Computed values

r2SCAN+rVV10 run on a free-standing (101) film of 8 cation layers cut from polar orthorhombic (Pca21) HfO2, polar axis c, 1×2 cell, with 1 × (OH⁻ added on the positive face and H⁺ added on the negative face) per 73 Å² cell (remark: not checked against measurements) finished: avg. bond length (cation layer no. 1 from the +P surface) = 2.064 Å, avg. bond length (cation layer no. 2 from the +P surface) = 2.122 Å, avg. bond length (cation layer no. 3 from the +P surface) = 2.128 Å, avg. bond length (cation layer no. 4 from the +P surface) = 2.127 Å, avg. bond length (cation layer no. 5 from the +P surface) = 2.128 Å, avg. bond length (cation layer no. 6 from the +P surface) = 2.130 Å